| Crystal | Space group | Case | Method | Remark | Result |
|---|---|---|---|---|---|
| Mg2HgZnTe4 | P3m1 | (11-20) surface, 6.7 Å film | AM05 | doubtful: it includes the strain energy of another functional's geometry | surface energy γ 0.3 J/m^2 |
| Pu2Pt2In | P4/mbm | - | OFR2 | not the ground state; doubtful: it includes the strain energy of another functional's geometry | formation energy -0.9 eV atom⁻¹ |
| CdSnZnO3 | P21/m | (010) surface, 6.6 Å film | r²SCAN | - | conduction band minimum below the vacuum level 4.1 eV |
| Au4In2SnSb | Pmm2 | - | r2SCAN+D3(BJ)-ATM | doubtful: the cell and its end members may not have kept one structure | formation energy referenced to the Pmm2 phases of Au4In3Sb and Au4Sn3Sb 4.112 meV atom⁻¹ |